rev-vdW-DF2//r2SCAN+rVV10 run on chlorinated monoclinic HfO2(-111), with 9.2 Cl per nm², reaction Hf* + Cl* + HBr(g) → HfBr* + HCl(g) at a top Hf atom (originally bonded to 4 O and 3 Cl), 1.31 nm² cell (remark: not checked against measurements; includes the strain of a crowded layer; may include a rearrangement of the surface) finished: reaction energy of the ligand uptake step = -0.36 eV